Simulation summary

[r2SCAN+D3(BJ)] 3R-NbS₂, sheared by +1.5% between the [112̄0] and [11̄00] axes: density of states within about 0.2 eV of the Fermi level = 0.918 states/eV per atom, mean Fermi velocity = 2.198 10⁵ m/s, energy relative to the unstrained cell = 0.819 meV/atom, shear stress = 0.895 GPa
[r2SCAN+rVV10] Ga₂TeSe (R3m, #160) (remark: doubtful): mean electron effective mass = 0.14 electron masses
[DFT-HSE06] Rb2PbCl6 (Fm-3m): calculated band gap = 2.40 eV
[PBEsol+SOC] Ir₅Co (P4/mmm, #123): net magnetic moment = 0.23 μB per atom
[DFT-PBEsol] MgPt₆Ga (P4/mmm, #123) (remark: without LO-TO splitting): highest zone-center phonon frequency = 294 cm⁻¹
[AM05] B₄AsP₃ (P4̄3m, #215): bulk modulus = 161 GPa
[SevenNet-0 (machine-learned potential)] KLi₂BiS₄ (I4̄2m, #121): bulk modulus = 24 GPa
[PET-OMAD-S (machine-learned potential)] Ti₆PdPb (Pm3̄, #200): formation energy = -0.23 eV per atom
[EV93] RaAuTeF (P4/nmm, #129): mean electron effective mass = 0.34 electron masses
[DFT-PBEsol] Fe₃InAl₂ (P4/mmm, #123): density = 7.141 g/cm³, mean distance to the nearest neighbour = 2.527 Å, lattice constant a = 2.837 Å, lattice constant c = 9.714 Å, mean distance from the In site to its 8 nearest neighbours = 2.775 Å
[PET-OMat-S (machine-learned potential)] HfSiCSn (R3m, #160): formation energy = 0.48 eV per atom
[PBEsol+D3(BJ)] In5Ga2Sb7 (I-4m2) (remark: doubtful: it includes the strain energy of another functional's geometry): formation energy = 0.00 eV per atom
[DFT-r2SCAN] SnGe₂O₆ (Ima2, #46) (remark: without LO-TO splitting): highest zone-center phonon frequency = 958 cm⁻¹
[r2SCAN+D3(BJ)] SnO₂ (Cc, #9) (remark: doubtful: it includes the strain energy of another functional's geometry): formation energy = -1.40 eV per atom [measured: SnO2 (rutile, P42/mnm): formation enthalpy = -2.006 eV/atom]
[rVV10] CdHgO₂ (Pmmn, #59) (remark: doubtful: the cell and its end members may not have kept one structure): energy of mixing from HgO and CdO in the Pnma structure = 64.07 meV/atom
[HSE06+D3(BJ)] WMo₃S₈ (P6̄m2, #187), sheared by +1.12% between the [11̄00] and [0001] axes: calculated band gap = 1.21 eV